First-principles data

With r2SCAN+rVV10, we obtain for MoCl5 adsorbed on a full inhibitor layer of butyltrihydroxysilane (bound by Si(nBu)(OH)3 → SiC4H11O3* + ½ H2; 5.4 per nm²) on clean W(110) (surface cell area 1.48 nm²) (remark: not checked against measurements; the adsorbed precursor is ionized, so this holds only at about one per cell) a molecular adsorption energy (negative if bound) of -1.87 eV.

With r2SCAN+rVV10, we obtain for one Ag atom on free-standing monolayer 1H-MoSe2 with a vacancy of one Mo and all its six Se neighbours (where it lands) (remark: this method missed its lab check) a distance of the atom from the monolayer mid-plane of 0.00 Å.

Calculations on the reaction O-[C4H12NSi]* + HfCl4 → O-HfCl3* + [C4H12NSi]Cl at a full inhibitor layer of bis(dimethylamino)dimethylsilane (bound by SiMe2(NMe2)2 + H* → SiC4H12N* + C2H7N; 1.7 per nm²), less one molecule per cell, on amorphous HfO2 with 6.7 OH per nm² (1.19 nm² cell) with r2SCAN+rVV10 (remark: not checked against measurements; one patch of a glass that a learned potential made; other bonds change too) yield a ΔE_rxn (separated reactants → adsorbed products) of -0.76 eV and an energy of the separated products relative to the separated reactants of -0.16 eV.

With r²SCAN, we obtain for H migration by the interstitial mechanism in RhAl in Pm-3m (at the highest saddle for diffusion in three dimensions, H next to 3 Rh and 2 Al) a partial charge on hydrogen from Bader analysis of -0.54 e and a H Bader volume of 4.0 Å³.